| compound | symmetry | case | functional | remark | result |
|---|---|---|---|---|---|
| CdZn3SeTeS2 | Amm2 | - | Stillinger-Weber (force field) | - | transverse acoustic velocity vT in polycrystalline form 2.636 km s⁻¹; ΘD (elastic) 303.9 K |
| ScFeO3 | Amm2 | - | hybrid DFT (HSE06) | not the ground state | formation energy -2.7 eV atom⁻¹ |
| CrNi2Ag | P4/mmm | - | N12 | without LO-TO splitting | maximum zone-center phonon frequency (no LO-TO splitting) 290 cm-1 |
| tetragonal WO3 | P4/nmm | +3% shear strain between [001] and [110] | PET-OMat-S (machine-learned potential) | - | lowest optical phonon frequency at Γ (imaginary shown as negative) -28.15 cm-1 |
| TiNbZn2 | P4/mmm | - | OFR2 | - | density of electronic states g(E) within roughly 0.2 eV on either side of the Fermi level 0.649 states/eV per atom; mean Fermi velocity ⟨vF⟩ 3.970 10⁵ m/s |
| CaO | - | -3% uniaxial strain along [110] | DFT (PBEsol) | - | lowest optical phonon frequency at Γ (imaginary shown as negative) 255.6 cm-1 |
| MoBiAs | C2/m | - | DFT (PBEsol) | - | lowest optical phonon frequency at Γ (imaginary shown as negative) 53.88 cm-1 |
| Fe3PbGe2 | P-6m2 | - | MACE-MPA-0 (machine-learned potential) | - | B0 94 GPa |